Calculations on 2H-WSe2:P (P63/mmc, 6.25% Se-site substitution, [P] = 2.0×10²¹ cm⁻³) (layered bulk crystal, periodic neutral dopants, pristine r2SCAN+rVV10 cell, no SOC) with LAK on r2SCAN+rVV10 geometries (remark: the same calculation in HSE06 missed its lab check) yield an optical effective mass along c of the undoped host in the rigid-band approximation at the same hole concentration of 1.44 m_0 and an optical effective mass perpendicular to the c axis of the undoped host in the rigid-band approximation at the same hole concentration of 0.738 m_0.

With TASK on r2SCAN geometries, we obtain for Si-doped ZnO (P63mc, 6.25% of Zn sites substituted, 2.6×10²¹ cm⁻³) (periodic dopants in charge state q = 0, undoped lattice parameters from r2SCAN, w/o SOC) (remark: the same calculation in HSE06 missed its lab check) a conductivity effective mass along c (pristine host, rigid-band model, same electron density) of 0.639 m_0 and a Drude effective mass transverse to the c axis of the dopant-free host with the same number of electrons in rigid bands of 0.683 m_0.

With DFT-r2SCAN, we obtain for Ti-substituted R3m InGaZnO4 (Zn-site fraction 6.25%, dopant density 7.7×10²⁰ cm⁻³) (gallium and zinc occupying different crystal layers, neutral dopant superlattice, r2SCAN cell parameters of the undoped host, SOC excluded) (remark: the same calculation in HSE06 missed its lab check) a conductivity effective mass along c (pristine host, rigid-band model, same electron density) of 0.606 m_0 and a Drude effective mass transverse to the c axis of the dopant-free host with the same number of electrons in rigid bands of 0.458 m_0.

Calculations on O-doped GaN (P63mc, 1.39% of N sites substituted, 6.1×10²⁰ cm⁻³) (periodic dopants in charge state q = 0, undoped lattice parameters from r2SCAN, w/o SOC) with LAK on r2SCAN geometries (remark: the same calculation in HSE06 missed its lab check) yield a conductivity effective mass along c (pristine host, rigid-band model, same electron density) of 0.346 m_0 and a Drude effective mass transverse to the c axis of the dopant-free host with the same number of electrons in rigid bands of 0.388 m_0.

Calculations on Sb-doped 4H-SiC (P6₃mc, 1.0×10²¹ cm⁻³, 2.08% of C sites substituted) (neutral dopant in a periodic supercell, hexagonal site with 4 Si neighbors, undoped r2SCAN lattice parameters, 3m site symmetry, without SOC) with LAK on r2SCAN geometries (remark: the same calculation in HSE06 missed its lab check; another form is close in energy, and other methods may prefer it) yield a conductivity effective mass along c (pristine host, rigid-band model, same electron density) of 0.625 m_0 and a Drude effective mass transverse to the c axis of the dopant-free host with the same number of electrons in rigid bands of 0.387 m_0.

Calculations on Si3Ge (P-4m2) doped with arsenic to 7.5×10²⁰ cm⁻³ (2.08% of the silicon sites) (ordered alloy, periodic array of neutral dopants, site beside 2 Si and 2 Ge, at the undoped r2SCAN lattice, site symmetry mm2, no spin-orbit coupling) with LAK on r2SCAN geometries (remark: the same calculation in HSE06 missed its lab check; another form is close in energy, and other methods may prefer it) yield a conductivity effective mass along c (pristine host, rigid-band model, same electron density) of 0.439 m_0 and a Drude effective mass transverse to the c axis of the dopant-free host with the same number of electrons in rigid bands of 0.465 m_0.

With r2SCAN on r2SCAN+rVV10 geometries, we obtain for 2H-MoS2 (space group P63/mmc) with As replacing 1% of the S atoms (3.7×10²⁰ cm⁻³) (layered bulk crystal, periodic neutral dopants, pristine r2SCAN+rVV10 cell, no SOC) (remark: the same calculation in HSE06 missed its lab check) an optical effective mass along c of the undoped host in the rigid-band approximation at the same hole concentration of 0.913 m_0 and an optical effective mass perpendicular to the c axis of the undoped host in the rigid-band approximation at the same hole concentration of 0.734 m_0.

With TASK on r2SCAN geometries, we obtain for Si3Ge (P-4m2) doped with arsenic to 1.9×10²⁰ cm⁻³ (1.56% of the germanium sites) (neutral dopants arranged periodically in an ordered alloy, fixed undoped r2SCAN cell, without spin-orbit interaction) (remark: the same calculation in HSE06 missed its lab check) a conductivity effective mass along c (pristine host, rigid-band model, same electron density) of 0.290 m_0 and a Drude effective mass transverse to the c axis of the dopant-free host with the same number of electrons in rigid bands of 0.611 m_0.